Calculated properties

With r2SCAN, we obtain for cubic Sr2PdHfO6 [Fm-3m, no. 225] an energy spacing of the two uppermost valence bands of 0.00 eV.

Calculations on orthorhombic RbSrCl3 [Pnma, no. 62] with r2SCAN+rVV10 yield an energy spacing of the two uppermost valence bands of 0.00 eV.

Calculations on orthorhombic Ba3Ca3Mo2N8 [P2_12_12_1, no. 19] with r2SCAN yield an energy spacing of the two uppermost valence bands of 0.00 eV.

With r2SCAN+rVV10, we obtain for trigonal Nb3SI4Br3 [P3m1, no. 156] an energy spacing of the two uppermost valence bands of 0.00 eV.

Calculations on trigonal KNaSO4 [P-3m1, no. 164] with r2SCAN yield an energy spacing of the two uppermost valence bands of 0.00 eV.

Calculations on La3ScO6 [R-3] with r2SCAN yield an energy spacing of the two uppermost valence bands of 0.00 eV.

With r2SCAN+rVV10, we obtain for triclinic K3H2At3 [P-1, no. 2] an energy spacing of the two uppermost valence bands of 0.00 eV.

With r2SCAN, we obtain for rhombohedral Ba2CuO2Cl [R-3m, no. 166] an energy spacing of the two uppermost valence bands of 0.01 eV.